First-principles data

formula & space group & case & theory & remark & E$_{vac}$ − E$_F$ [eV] \\
\hline
SrCaAu$_2$Sn$_2$ & P-3m1, #164 & (11-20) face, film 7.2 angstroms in thickness & HSE06 & - & 3.81 \\
Sc$_3$Se$_2$S & Immm, #71 & (001) face, film 17.1 angstroms in thickness & r2SCAN+SOC & - & 3.08 \\
Nb$_5$Mo$_4$Al & P4/mmm, #123 & (110) face, film 6.9 angstroms in thickness & r2SCAN+SOC & - & 4.65 \\
NiSi2 & - & (311) film, about 15 Å thick, with Ge for the outermost Si & r2SCAN & - & 4.76 \\
Nb$_2$MoZn & P4/mmm, #123 & (110) face, film 4.6 angstroms in thickness & PBEsol & - & 4.73 \\
CaScZnGa & - & (110) film, about 7 Å thick & MS-PBEl & - & 3.45 \\
TaAu$_5$ & Amm2, #38 & (010) face, film 4.2 angstroms in thickness & HSE06 & - & 4.79 \\
HfSe & I4$_1$md, #109 & (100) face, film 7.0 angstroms in thickness & PBEsol & doubtful & 4.34 \\
W$_4$Mo$_4$Cr & Fmmm, #69 & (010) face, film 9.3 angstroms in thickness & vdW-DF-C09 & - & 4.01 \\
Rh$_3$Ga$_2$Al$_2$ & R-3m, #166 & (0001) face, film 13.5 angstroms in thickness & PBEsol & - & 4.70 \\
HfTiMo$_2$N$_4$ & C2/m, #12 & (010) face, film 7.2 angstroms in thickness & r2SCAN+rVV10 & - & 3.42 \\
Rh$_3$Pd & I4/mmm, #139 & (100) face, film 5.7 angstroms in thickness & PBEsol & - & 5.13 \\
Cu$_4$MnTe$_4$ & I-42m, #121 & (001) face, film 11.8 angstroms in thickness & HSE06 & - & 4.82 \\
MgLaNiAl & Cmc2$_1$, #36 & (110) face, film 11.9 angstroms in thickness & r2SCAN-L & - & 4.03 \\
Ca2Ag & I4/mmm & (100) surface, 3.7 Å film & HISS & - & 3.29 \\
Heusler HfPd$_2$Al & Fm-3m, #225 & (110) face, film 6.7 angstroms in thickness & MGGAC & - & 4.08 \\
ScIrCoIn & F-43m, #216 & (110) face, film 6.7 angstroms in thickness & r2SCAN & - & 4.21 \\
ordered Zr$_{0.5}$Ti$_{0.5}$Si$_2$ & P-1, #2 & (010) face, film 10.0 angstroms in thickness & HSE06 & - & 3.84 \\
LaYS2 & R-3m & (11-20) surface, 5.9 Å film & BLYP & - & 1.76 \\
TaRuRhGa & I-4m2, #119 & (100) face, film 10.3 angstroms in thickness & AM05 & - & 4.31 \\
V$_5$Se$_4$ & I4/m, #87 & (101) face, film 12.3 angstroms in thickness & r2SCAN & doubtful: the cells may differ in a second way, such as a distortion that only some of them made, so their differences needn't come from the stated change & 3.98 \\
MgHfAs$_2$ & R-3m, #166 & (10-10) face, film 6.6 angstroms in thickness & PBEsol & - & 4.76 \\
Ba$_2$IrO$_4$ & I4/mmm, #139 & (100) face, film 6.0 angstroms in thickness & PBEsol & - & 3.19 \\
HfTiN2 & Pmmn & (010) surface, 8.7 Å film & r2SCAN & - & 2.21 \\